α-quartz SiO2, N replacing O (N_O), charge +1, C1 symmetry by PBEsol at r²SCAN's lattice -> average distance between the defect N atom and 2 neighboring Si atoms 1.761 Å
diamond cubic Si (space group #227), defect pair of substitutional Sb and N at an interstitial site (Sb_Si–N_i), charge 0, Cs symmetry by r²SCAN -> N–Si separation averaged over 2 neighbours of the defect's nitrogen atom (64-site supercell, single-k-point sampling) 1.720 Å, total spin moment m_spin 0 Bohr magnetons